Calculated properties

When the CuSr2O4(001) surface (I4/mmm, no. 139) (12.1 Å film) is calculated with MACE-MPA-0 (machine-learned potential), the specific surface energy is 0.50 J/m2. When ScTiN2 (Pmmn) is calculated with AM05, the density of states within about 0.2 eV of the Fermi energy is 0.301 states/eV per atom. We ran GGA-PBE on the Ag5Mg2(001) surface (C2/m, no. 12) (6.6 Å film) and found that its specific surface energy is 0.97 J/m2. We ran GGA-PBE on a neutral Se-on-S antisite in a sheet of WSSe (under -1% of biaxial strain in its plane, 36-atom cell) and found that its thickness excluding van der Waals radii is 3.479 Å, its average nearest-neighbor outward relaxation at the defect site is 0.006 Å and its largest displacement magnitude among host-lattice atoms is 0.047 Å.